DFT results

Q: What does DFT-LDA give for HfV2Se6 in C2/m, No. 12?
A: The mean density of states in a window of roughly ±0.2 eV centred on E_F is 0.511 states/eV per atom, the spin polarization near E_F is 55.48 % and the largest local magnetic moment (spin contribution) is 1.056 μ_B.

Task: estimate the OFR2 result for VRuFePt in Pmmm (remark: doubtful).
Answer: mean density of states in a window of roughly ±0.2 eV centred on E_F 0.853 states/eV per atom, Fermi velocity averaged over the Fermi surface 3.360 10⁵ m/s, spin polarization near E_F -13.80 % and largest local magnetic moment (spin contribution) 2.597 μ_B

Task: estimate the DFT (r2SCAN) result for D022 NbNi3 (-1.5% equibiaxial strain in (001)).
Answer: mean density of states in a window of roughly ±0.2 eV centred on E_F 0.390 states/eV per atom, Fermi velocity averaged over the Fermi surface 4.262 10⁵ m/s, strain energy E_s 6.208 meV atom⁻¹ and avg. in-plane stress (+ = tension) -5.416 GPa

Q: What does OFR2 give for Fe3GeO4 in I-42m, No. 121 (pressurized to 3 GPa) (remark: not the ground state)?
A: The mean density of states in a window of roughly ±0.2 eV centred on E_F is 0.468 states/eV per atom, the spin polarization near E_F is -99.99 % and the largest local magnetic moment (spin contribution) is 3.621 μ_B.